| crystal | method | remark | acceptor level EA [eV] |
|---|---|---|---|
| CuScO2, doped with 10^18 cm⁻³ Na, grown at 1100 °C with anion share 1 and copper share 0.5 and 10^0 bar of hydrogen, annealed at 400 °C | VASP (PBEsol with hybrid band edges) | hydrogen from H2 or its compound with the anion, whichever gives it the lower chemical potential | 0.256 |